Calculated properties

Compound  Symmetry  Theory  Result
Fe3Zn  No. 221  MACE-MPA-0 (machine-learned potential)  bulk elastic modulus 153 GPa
PdNi2Al  No. 123  HSE06  polycrystalline shear wave velocity 2.799 km/s; Debye temperature from elastic constants 399.6 K
Hf3SnSe8  No. 3  MACE-MPA-0 (machine-learned potential)  bulk elastic modulus 44 GPa
Li4BaSr3P4  No. 12  PET-OMAD-S (machine-learned potential)  ΔEf -0.98 eV/atom